Simulation summary

When B5N4Sb in I-4, #82 is calculated with LDA (remark: doubtful), the mean electron mass is 0.34 m_e.

We ran PBEsol on Cs2NaGaI4 in P2/m, #10 and found that its lowest optical phonon at the zone centre (negative if imaginary) is 22.13 cm⁻¹, its mean electronic relative permittivity is 3.859 and its long-wavelength refractive index (mean over directions) is 1.964.